We ran r2SCAN+rVV10 on the band of the antisymmetric Mo-Cl stretch of Cl bonded to Ir and Mo (one mode per cell) at the reacting site after the step MoOCl4 → MoOCl3* + Cl* on adsorbate-free Ir(111) (in-plane cell area of 1.0 nm²) (remark: not checked against measurements; the product may have lower forms) and found that its infrared intensity per cell for polarization perpendicular to the surface is 0.0 km/mol.

We ran rev-vdW-DF2 on the band of the C-C stretch of CH3 bonded to C (mixed with the antisymmetric N-C stretch of CH2 bonded to C and N; rock of CH3 bonded to C; one mode per cell) at the reacting site after the step O-SiMe3* + SiH2(NEt2)2 → O-SiH2(NEt2)* + SiMe3(NEt2) (earlier: SiMe3(NMe2) binds at O-H and loses NMe2 as HNMe2) on α-cristobalite SiO2(101) with 4.9 single silanols per nm² (1.6 nm² cell) (remark: not checked against measurements; the product may have lower forms) and found that its infrared intensity per cell for polarization perpendicular to the surface is 2.9 km/mol.